First-principles data

r²SCAN+rVV10 predicts that the etch step (*O)2Si(OH)2 + H2O(g) + H2O(g) → (*O)Si(OH)3 + *OH + H2O(g) (H2O breaking the Si-O back bond, with a second H2O as the proton's relay; once the site has reacted with 1 H2O) on α-cristobalite SiO2(101) with 4.9 NH2 per nm² (1.63 nm² cell) (remark: the surface is metastable, as it has a lower form) has a highest occupied eigenvalue of the reacted slab, referenced to the vacuum level, with no gas-phase products present of -6.02 eV, a lowest unoccupied orbital energy ε_LUMO of the slab relative to E_vac (post-step, any volatile product removed) of -0.93 eV and a post-reaction outward dipole of the simulation cell minus that of the pre-reaction surface (any gas-phase product excluded) of -0.04 e Å. r²SCAN+rVV10 predicts that the reaction N-H* + TiF4 → N-TiF3* + HF (first ligand exchange) on β-Si3N4(0001) slab with 6.0 NH2 and 6.0 NH surface sites per nm² (1.50 nm² cell) has an E_HOMO − E_vac of the slab before the reaction step of -4.24 eV, a lowest unoccupied orbital energy of the unreacted slab on the vacuum scale of -0.54 eV and a Δμz per cell at the TS relative to the surface before reaction (z along the outward normal) of -0.62 e Å. r²SCAN+rVV10 gives the reaction Si-H* + SiH2(NHtBu)2 → Si-SiH2(NHtBu)* + tBuNH2 (ligand exchange on a hydrogen-ended surface) on H/Si(100)-(2×1) with one H at each end of every dimer (1.18 nm² cell) (remark: its k-points omit Γ, so the gap may be too wide) an E_HOMO − E_vac of the slab before the reaction step of -5.26 eV, a lowest unoccupied orbital energy of the unreacted slab on the vacuum scale of -3.56 eV, an E_HOMO (slab, vs. vacuum, after reaction, any gas product removed) of -4.87 eV and a lowest unoccupied eigenvalue of the final-state slab (E_vac = 0, any gas-phase product removed) of -3.17 eV. r²SCAN+rVV10 gives the etch step (*Ge)2GeBr2 + HCl(g) → (*Ge)GeBr2Cl + *GeH (HCl breaking the Ge-Ge back bond; once the site has reacted with 1 Br2) on (2×1)-reconstructed Ge(100) surface with each dimer atom capped by a single Br (1.28 nm² cell) (remark: includes the strain of a crowded layer; its k-points omit Γ, so the gap may be too wide; one ligand starts as a bridge to another atom) an E_HOMO − E_vac of the slab before reaction of -5.96 eV and a slab conduction band minimum (CBM) including surface states, relative to vacuum, before reaction of -4.90 eV.